When the $\mathrm{V_{Se}}$ (q = 0) defect in PdSrSe (Cmcm) (Se-rich) is calculated with r2SCAN, the E$_{form}$ is 3.54 eV. We ran r2SCAN+U on a (11-20) slab of AlBe$_{2}$CuO$_{4}$ (P-3m1) and found that its surface energy is 1.51 J/m^2. When Sc$_{10}$CsTe$_{12}$ (P2/m) is calculated with r2SCAN+rVV10, the ρ$_{calc}$ is 5.13 g/cm^3, the signed distance to the hull of all other phases (positive above) is 21 meV atom⁻¹, the E$_{coh}$ is 4.58 eV per atom and the DOS(E$_{F}$) is 0.57 per eV per atom. When the (110) surface of CuReO4 (Cmcm) is calculated with r2SCAN+U+rVV10, the surface energy is 0.44 J/m^2.